DFT results

| Compound | Space group | Case | Method | Result |
|---|---|---|---|---|
| gas-phase reaction Al(CH3CH(CH3)O)(CH3)2 + Si(NH2)4 → Al(CH3)2(NH2) + Si(NH2)3(OCH(CH3)2) | - | second reactant: a molecular model of an amino group; surface modeled: silicon nitride | ωB97X-D3(BJ) | Al-N distance (new bond in the first product) 1.78 Å; Al-N Mayer bond order (new bond in the first product) 1.20; Hirshfeld charge on the Al in the first product 0.58 e; Si-O distance (new bond in the second product) 1.65 Å; Si-O Mayer bond order (new bond in the second product) 1.15; Hirshfeld charge on the Si in the second product 0.48 e |
| the transition state in the aqueous cleavage of the Al-N bond of Al(OH)2(H2O)-NHAl(OH)2(H2O) (a cluster model of AlN) by water | - | 3 further explicit waters, in pure water, hydrolysis; at this point: Al-N breaks | B3LYP-D4/C-PCM | Al-N distance (bond to the leaving group) 3.114 Å; magnitude of the imaginary frequency 82 cm-1 |
| gaseous Al(NCO) | - | name: (isocyanato)aluminium | ωB97X-D3(BJ) | Al-N distance 1.808 Å |
| vapor-phase exchange reaction of AlH(CH₃)₂ with SiH₃N(CH₃)₂ yielding AlH(N(CH₃)₂)(CH₃) + SiH₃CH₃ | - | - | ωB97X-D3(BJ) | Al-N distance (new bond in the first product) 1.78 Å; Al-N Mayer bond order (new bond in the first product) 1.17; Hirshfeld charge on the Al in the first product 0.53 e; Si-C distance (new bond in the second product) 1.87 Å; Si-C Mayer bond order (new bond in the second product) 1.10; Hirshfeld charge on the Si in the second product 0.31 e |
| reactant complex of the gas-phase ligand exchange Si(CH3)3(N(CH3)2) + AlCl3 → SiCl(CH3)3 + Al(N(CH3)2)Cl2 | - | spin singlet | ωB97X-D3(BJ) | Al-N distance (bond that the reaction forms) 1.98 Å; Al-N Mayer bond order (bond that the reaction forms) 0.63 |
| first transition state in the aqueous cleavage of the Al-N bond of [Al(OH)3-NH2]⁻ (a cluster model of AlN in an alkali) by H2O2 (keeping its O-O bond) | - | 3 further explicit waters, etchant at 1 mol/L, a path on which the metal first binds the new group; at this point: Al-O forms | B3LYP-D4/C-PCM | Al-N distance (bond to the leaving group) 1.976 Å; magnitude of the imaginary frequency 102 cm-1; Al-O distance (forming bond) 2.967 Å; angle between the forming bond and the bond to the leaving group 176 degrees |
| Mo | Im-3m | Al-N pair (Al on Mo's site and interstitial N), 108-site supercell | r²SCAN | Al-N distance (in the most stable configuration found) 1.83 Å |
| gas-phase ligand exchange Al(N(CH3)2)3 + Al(CH3)3 → Al(N(CH3)2)2(CH3) + Al(N(CH3)2)(CH3)2 | - | - | ωB97X-D3(BJ) | Al-N distance (reacting bond in the first reactant) 1.78 Å; Al-N Mayer bond order (reacting bond in the first reactant) 1.11; Hirshfeld charge on the Al in the first reactant 0.58 e; Al-C distance (reacting bond in the second reactant) 1.96 Å; Al-C Mayer bond order (reacting bond in the second reactant) 1.05; Hirshfeld charge on the Al in the second reactant 0.59 e |
| reactant complex of the gas-phase ligand exchange SiH3N(CH3)2 + AlH3 → SiH4 + AlH2(N(CH3)2) | - | spin singlet | ωB97X-D3(BJ) | Al-N distance (bond that the reaction forms) 2.04 Å; Al-N Mayer bond order (bond that the reaction forms) 0.49 |
| the reactant complex of the gas-phase ligand exchange Nb((CH3)3CN)(N(CH3)2)3 + Al(CH3)3 → Nb((CH3)3CN)(N(CH3)2)2(CH3) + Al(N(CH3)2)(CH3)2 | - | singlet | ωB97X-D3(BJ) | Al-N distance (bond that the reaction forms) 2.02 Å; Al-N Mayer bond order (bond that the reaction forms) 0.42 |
| transition state 2 of the aqueous-phase Al(OH)₂(H₂O)-NHAl(OH)₂(H₂O) + NH₃ reaction (Al–N scission, cluster model of AlN) | - | 3 further explicit waters, etchant at 1 mol/L, a path on which the metal first binds the new group; at this point: Al-N breaks | B3LYP-D4/C-PCM | Al-N distance (bond to the leaving group) 2.988 Å; magnitude of the imaginary frequency 150 cm-1 |
| gaseous Al(NMe2)(OiPr)2 | - | - | PBE0-D3(BJ) | Al-N distance (centre to ligand) 1.765 Å; Al-O distance (centre to ligand) 1.686 Å; intrinsic atomic orbital charge on the central Al 1.35 e; Bader charge on the central Al 2.49 e |
| transition state in the aqueous cleavage of the Al-N bond of Al(OH)2(H2O)-NHAl(OH)2(H2O) (a cluster model of AlN) by water (helped by NH3) | - | 3 further explicit waters, etchant at 1 mol/L, hydrolysis; at this point: Al-N breaks and H transfer | B3LYP-D4/C-PCM | Al-N distance (bond to the leaving group) 2.803 Å; magnitude of the imaginary frequency 109 cm-1 |
| product complex of the gas-phase ligand exchange Rh(Me-amd)(CO)2 + AlH3 → RhH(CO)2 + AlH2(Me-amd) | - | singlet; Me-amd: N,N'-dimethylacetamidinate | ωB97X-D3(BJ) | Al-N distance (bond that the reaction forms) 1.94 Å; Al-N Mayer bond order (bond that the reaction forms) 1.35 |
| reactant complex of the gas-phase ligand exchange Ti(N(CH3)2)4 + AlCl3 → Ti(N(CH3)2)3Cl + Al(N(CH3)2)Cl2 | - | spin singlet | ωB97X-D3(BJ) | Al-N distance (bond that the reaction forms) 1.92 Å; Al-N Mayer bond order (bond that the reaction forms) 0.65 |
| the third transition state in the aqueous cleavage of the Al-N bond of Al(OH)2(H2O)-NHAl(OH)2(H2O) (a cluster model of AlN) by H2O2 (keeping its O-O bond) | - | 3 further explicit waters, etchant at 1 mol/L, a path on which the metal first binds the new group; at this point: Al-N breaks and H transfer | B3LYP-D4/C-PCM | Al-N distance (bond to the leaving group) 3.042 Å; magnitude of the imaginary frequency 99 cm-1 |
| transition state of the gas-phase ligand exchange Si(CH3)3(N(CH3)2) + Al(CH3)3 → Si(CH3)4 + Al(N(CH3)2)(CH3)2 | - | on the singlet potential energy surface | ωB97X-D3(BJ) | Al-N distance (forming bond) 1.91 Å; Al-N Mayer bond order (forming bond) 0.64 |
| product complex of the gas-phase ligand exchange Nb((CH3)3CN)(N(CH3)2)3 + Al(CH3)3 → Nb((CH3)3CN)(N(CH3)2)2(CH3) + Al(N(CH3)2)(CH3)2 | - | spin singlet | ωB97X-D3(BJ) | Al-N distance (bond that the reaction forms) 1.92 Å; Al-N Mayer bond order (bond that the reaction forms) 0.60 |
| copper (Cu) | Fm-3m, no. 225 | interstitial N paired with Al substituting for Cu, supercell, N_sites = 108 | r²SCAN | Al-N distance (in the most stable configuration found) 1.85 Å |
| gaseous Al(NEt2)2⁺ | - | singlet, cation of: bis(diethylamido)aluminium | ωB97X-D3(BJ) | Al-N distance (center to ligand) 1.728 Å; N-Al-N angle 167 degrees |
| gas-phase reaction Al(CH3CH(CH3)O)(CH3)2 + Si(NH2)4 → Al(CH3CH(CH3)O)(CH3)(NH2) + Si(CH3)(NH2)3 | - | second reactant: a molecular model of an amino group; surface modeled: silicon nitride | ωB97X-D3(BJ) | Al-N distance (new bond in the first product) 1.78 Å; Al-N Mayer bond order (new bond in the first product) 1.18; Hirshfeld charge on the Al in the first product 0.60 e; Si-C distance (new bond in the second product) 1.87 Å; Si-C Mayer bond order (new bond in the second product) 1.12; Hirshfeld charge on the Si in the second product 0.45 e |
| gaseous Al(NMe2)2(OH) | - | - | PBE0-D3(BJ) | Al-N distance (centre to ligand) 1.768 Å; Al-O distance (centre to ligand) 1.701 Å; intrinsic atomic orbital charge on the central Al 1.31 e; Bader charge on the central Al 2.46 e |
| gaseous Al(N(CH3)2)F2 | - | - | PBE0-D3(BJ) | Al-N distance (centre to ligand) 1.748 Å; Al-F distance (centre to ligand) 1.642 Å; intrinsic atomic orbital charge on the central Al 1.59 e; Bader charge on the central Al 2.52 e |
| first transition state in the aqueous cleavage of the Al-N bond of Al(OH)2(H2O)-NHAl(OH)2(H2O) (a cluster model of AlN) by HF2⁻ with NH4⁺ | - | 3 further explicit waters, etchant at 1 mol/L, its parts already together, a path on which the metal first binds the new group; at this point: Al-F forms and H transfer | B3LYP-D4/C-PCM | Al-N distance (bond to the leaving group) 1.887 Å; magnitude of the imaginary frequency 129 cm-1; Al-F distance (forming bond) 2.732 Å; angle between the forming bond and the bond to the leaving group 85 degrees |
| second transition state for Al–N bond breaking in AlN wet etching by aqueous Cl⁻ (cluster model Al(OH)₂(H₂O)-NHAl(OH)₂(H₂O)) | - | 3 further explicit waters, etchant at 1 mol/L, a path on which the metal first binds the new group; at this point: Al-N breaks | B3LYP-D4/C-PCM | Al-N distance (bond to the leaving group) 2.939 Å; magnitude of the imaginary frequency 98 cm-1 |
| transition state of the gas-phase ligand exchange Nb((CH3)3CN)(N(CH3)2)3 + AlH3 → NbH((CH3)3CN)(N(CH3)2)2 + AlH2(N(CH3)2) | - | elementary reaction 2 of 2 in the spin-singlet route | ωB97X-D3(BJ) | Al-N distance (bond that the reaction forms) 1.92 Å; Al-N Mayer bond order (bond that the reaction forms) 0.70 |
| gas-phase ligand exchange AlCl3 + Al(N(CH3)2)3 → Al(N(CH3)2)Cl2 + Al(N(CH3)2)2Cl | - | - | ωB97X-D3(BJ) | Al-N distance (new bond in the first product) 1.75 Å; Al-N Mayer bond order (new bond in the first product) 1.25; Hirshfeld charge on the Al in the first product 0.55 e; Al-Cl distance (new bond in the second product) 2.10 Å; Al-Cl Mayer bond order (new bond in the second product) 1.13; Hirshfeld charge on the Al in the second product 0.57 e |
| intermediate of the gas-phase ligand exchange Al(N(CH3)2)3 + Al(CH3)3 → Al(N(CH3)2)2(CH3) + Al(N(CH3)2)(CH3)2 | - | in the singlet state, with the new bonds and those yet to be cleaved | ωB97X-D3(BJ) | Al-N distance (bond that the reaction breaks) 1.95 Å; Al-N Mayer bond order (bond that the reaction breaks) 0.64; Al-C distance (bond that the reaction breaks) 2.15 Å; Al-C Mayer bond order (bond that the reaction breaks) 0.55; Al-C distance (bond that the reaction forms) 2.11 Å; Al-C Mayer bond order (bond that the reaction forms) 0.72 |
| first transition state in the aqueous cleavage of the Al-N bond of [Al(OH)3-NH2]⁻ (a cluster model of AlN in an alkali) by H3PO4 | - | 3 further explicit waters, etchant at 1 mol/L, a path on which the metal first binds the new group; at this point: Al-O forms | B3LYP-D4/C-PCM | Al-N distance (bond to the leaving group) 1.968 Å; magnitude of the imaginary frequency 87 cm-1; Al-O distance (forming bond) 2.765 Å; angle between the forming bond and the bond to the leaving group 172 degrees |